Calculated properties

[PBEsol] MgCd2ZnO4 (space group P3m1), Li substituting for Mg, 1 in 4: ΔE_sub = 3.25 eV